Crystal & Space group & System & Theory & Remark & Result \\
\hline
tetragonal Ba₂In₂O₅ & I-42m, no. 121 & - & MACE-MPA-0 (machine-learned potential) & - & formation energy from the elements -2.13 eV atom⁻¹ \\
Li2GeSSe2 & Imm2 & - & HSEsol & - & calculated Eg 1.16 eV \\
orthorhombic LiO₂Cl & Cmcm, no. 63 & at p = 1 GPa & rev-vdW-DF2 & - & calculated direct band gap 2.538 eV \\
HfTiNbAu & P4mm & - & PBEsol & without LO-TO splitting & ω_max(Γ) 244 cm-1 \\
ilmenite CdSnO3 & R-3 & +1.5% uniaxial strain along [11-20] & PBEsol & doubtful & mean high-frequency relative permittivity 5.046; direction-averaged n(0) 2.246 \\
orthorhombic KRb₃Pd₂H₄ & Amm2, no. 38 & - & TASK & - & calculated Eg 2.30 eV \\
Mg4ZnO5 & I4/mmm & at 3 GPa & TASK & - & calculated Eg 4.65 eV \\
TiFeNiAl & F-43m & +4.5% biaxial strain in the (001) plane, other dimensions held & r2SCAN & doubtful; without LO-TO splitting & ω_max(Γ) 318 cm-1 \\
orthorhombic Pb₂Sb₂O₄BrCl & Amm2, no. 38 & uniaxially strained by -0.8% along [001] & CHGNet 0.3.0 (machine-learned potential) & doubtful: it relaxed to a cell whose proportions differ from the given one's by over 8% & strain-induced change in total energy 0.080 meV/atom; tension-positive uniaxial stress -0.148 GPa \\
cubic NbAl & P2₁3, no. 198 & at the lattice parameters of NbSn & HSE06 & - & calculated Eg 0.00 eV \\
cubic RhPdZnGa & F-43m, no. 216 & - & r2SCAN & - & volumetric mass density 10.43 g/cm^3; average nearest-neighbor distance 2.611 Å; lattice parameter a 6.031 Å; average distance from the Rh site to its 8 nearest neighbors 2.611 Å \\
hexagonal BaCu₂ & P6/mmm, no. 191 & - & HSEsol & - & bulk modulus B 40 GPa \\